{"compound": "Fe3MgC", "space_group": "R-3m, no. 166", "system": "O substituting for C, sublattice concentration 1/7", "method": "HSE06", "total magnetization of the cell [Bohr magnetons]": 54.72, "maximum spin magnetic moment on a single atom [Bohr magnetons]": 2.747}